Computed values

According to r2SCAN+rVV10, a bilayer of H-MoSTe (Te-Mo-S from the bottom) on H-MoSTe (S-Mo-Te from the bottom) with its upper layer shifted 5/12 of the cell's long diagonal from AbA AcA stacking (sites lettered from the bottom, anions in capitals, AbA BaB is at 1/3) (remark: not checked against measurements) has a total energy referenced to the AbA BaB-stacked structure of 14.06 meV per unit cell and an interlayer separation measured between the facing planes of atoms of 3.718 Å.